DFT results

Ga5CoHf in P4/mmm, tetragonal, +0.5% biaxial strain in the (001) plane by MACE-MPA-0 (machine-learned potential) -> volume 16.1 Å³ per atom
V2Nb8Ge7 in P-31m, trigonal by DFT-PBE -> volume 16.4 Å³ per atom